DFT results

Crystal & Symmetry & Case & Method & Remark & Metastable (0/1−) charge transition level above the VBM [eV] & Metastable (0/1−) charge transition level below the CBM [eV] \\
\hline
monoclinic HfO2 & P21/c & Mg on Hf's site next to Sr on Hf's site & HSE06 hybrid DFT & the host may rearrange around Mg_Hf–Sr_Hf(0) & 1.32 & 4.36 \\